Calculated properties

## Hf4O5N2 [I4cm]
r²SCAN results
mass per unit volume: 10.64 g cm⁻³
E$_{hull}$ (compound itself excluded from the hull): 24 meV/atom
cohesive energy E$_{c}$: 7.66 eV atom⁻¹

## Nd$_{2}$WO$_{6}$ [No. 19]
r2SCAN+U results
mass per unit volume: 7.36 g cm⁻³
E$_{hull}$ (compound itself excluded from the hull): -40 meV/atom
measured: Nd2WO6 (monoclinic, scheelite-related, C2/c): density = 7.55 g/cm³ (single crystal, X-ray density, X-ray diffraction)

## PbThMo$_{10}$Re$_{2}$Se$_{4}$S$_{12}$ [No. 2]
r²SCAN results
mass per unit volume: 7.11 g cm⁻³
E$_{hull}$ (compound itself excluded from the hull): 19 meV/atom
cohesive energy E$_{c}$: 5.08 eV atom⁻¹

## NaCr(SeO3)2 [P3]
r2SCAN+U results
mass per unit volume: 3.71 g cm⁻³

## Sc$_{3}$BSb [No. 221]
r²SCAN results
mass per unit volume: 4.48 g cm⁻³
E$_{hull}$ (compound itself excluded from the hull): 59 meV/atom
cohesive energy E$_{c}$: 4.92 eV atom⁻¹
electronic density of states at the Fermi level N(E$_{F}$): 0.51 per eV per atom

## MgGa11Nb3O24 [Cm]
r²SCAN results
mass per unit volume: 5.38 g cm⁻³
E$_{hull}$ (compound itself excluded from the hull): 22 meV/atom
cohesive energy E$_{c}$: 5.40 eV atom⁻¹

## DyYO$_{2}$S [No. 156]
r²SCAN results
mass per unit volume: 6.39 g cm⁻³
E$_{hull}$ (compound itself excluded from the hull): 0 meV/atom

## Ca3Ti4N7 [C2/m]
r²SCAN results
mass per unit volume: 4.10 g cm⁻³
E$_{hull}$ (compound itself excluded from the hull): 37 meV/atom
cohesive energy E$_{c}$: 5.83 eV atom⁻¹
electronic density of states at the Fermi level N(E$_{F}$): 0.19 per eV per atom

## NaMgPO$_{4}$ [No. 173]
GGA-PBEsol results
mass per unit volume: 2.57 g cm⁻³

## ZnNb$_{4}$S$_{8}$ [No. 216]
r2SCAN+rVV10 results
mass per unit volume: 4.62 g cm⁻³
E$_{hull}$ (compound itself excluded from the hull): 38 meV/atom
cohesive energy E$_{c}$: 5.30 eV atom⁻¹

## ordered Mg$_{3}$As$_{1.5}$P$_{0.5}$ [No. 164]
r2SCAN+rVV10 results
mass per unit volume: 3.24 g cm⁻³
E$_{hull}$ (compound itself excluded from the hull): 25 meV/atom
cohesive energy E$_{c}$: 3.13 eV atom⁻¹

## NbTeS$_{4}$ [No. 14]
r²SCAN results
mass per unit volume: 3.59 g cm⁻³
E$_{hull}$ (compound itself excluded from the hull): 60 meV/atom
cohesive energy E$_{c}$: 3.98 eV atom⁻¹
electronic density of states at the Fermi level N(E$_{F}$): 0.18 per eV per atom

## NaSiAsTe [No. 29]
r²SCAN results
mass per unit volume: 3.82 g cm⁻³
E$_{hull}$ (compound itself excluded from the hull): 41 meV/atom
cohesive energy E$_{c}$: 3.21 eV atom⁻¹

## Ca$_{5}$SnGeTe$_{3}$ [No. 38]
r²SCAN results
mass per unit volume: 4.20 g cm⁻³
E$_{hull}$ (compound itself excluded from the hull): 41 meV/atom
cohesive energy E$_{c}$: 3.85 eV atom⁻¹
electronic density of states at the Fermi level N(E$_{F}$): 0.16 per eV per atom

## 2H-MoSe$_{2}$ [No. 194]
r2SCAN+D4 results
mass per unit volume: 6.68 g cm⁻³
E$_{hull}$ (compound itself excluded from the hull): -235 meV/atom
measured: density = 6.9 g/cm³ (2H)

## hexagonal close-packed Re
r²SCAN results
mass per unit volume: 21.04 g cm⁻³
E$_{hull}$ (compound itself excluded from the hull): 0 meV/atom
cohesive energy E$_{c}$: 7.54 eV atom⁻¹
electronic density of states at the Fermi level N(E$_{F}$): 0.71 per eV per atom
measured: density = 21.04 g/cm³ (hexagonal, 293 K), cohesive energy = 8.1 eV per atom